Simulation summary

| crystal | system | method | remark | minimum He ion energy to give the threshold recoil [eV] | minimum Ne ion energy to give the threshold recoil [eV] | minimum Ar ion energy to give the threshold recoil [eV] | minimum Kr ion energy to give the threshold recoil [eV] | minimum Xe ion energy to give the threshold recoil [eV] | minimum electron energy to give the threshold recoil [keV] |
|---|---|---|---|---|---|---|---|---|---|
| Si(111) with an on-top H monolayer (one per top Si) in which Br replaces H at an areal density of 7.8 nm⁻² | recoil ejection of Br from the surface, outermost Br atom with 1 Br-Si bond to the surface, recoil along the outward surface normal, 1.15 nm² cell, 0 K | r2SCAN molecular dynamics | this method missed its lab check on differences between elements' cohesive energies; from the kinematics of one elastic head-on hit from behind, so not a sputtering threshold | 25.2 | 7.12 | 5.16 | 4.59 | 4.87 | 146 |